Simulation summary

crystal, case, theory, remark, result
"aminated monoclinic HfO2(001) (bridging NH2: 3.8 nm⁻², bridging OH: 3.8 nm⁻²)", "surface O atom (bonded to 2 Hf, and to Si of the adsorbate; accepting an H bond from O; 0.3 Å below the adsorbate-free surface's top heavy atom) beside intact adsorbed SiF4, coverage 0.95 per nm²", r²SCAN ΔSCF on r²SCAN+rVV10 geometries, "its lab check passed, but had no case like this; the surface is metastable, as it has a lower form", "O 1s BE (vs. E_vac of the adsorbate-free surface, one-point calibration to experiment) 535.76 eV; ΔE_B(O 1s) relative to the substrate line 1.05 eV; initial-state O 1s chemical shift referenced to the substrate signal 0.37 eV; O 1s core-level shift from the substrate line (final-state part only) 0.68 eV"
a-SiO2 (4.1 OH/nm²), "surface O atom (bonded to Si; accepting an H bond from O; 0.7 Å below the adsorbate-free surface's top heavy atom) beside intact adsorbed OH, coverage 0.69 per nm²", r²SCAN ΔSCF on r²SCAN+rVV10 geometries, "its lab check passed, but had no case like this; one small patch, and a learned potential made the glass; the surface is metastable, as it has a lower form; a bond of the surface opens; less sure, as electrons probably drifted into a level that the hole pulls down; about the mean of a spin-split line", "O 1s BE (vs. E_vac of the adsorbate-free surface, one-point calibration to experiment) 539.66 eV; ΔE_B(O 1s) relative to the substrate line 1.46 eV; O 1s core-level shift from the substrate line (final-state part only) 0.44 eV"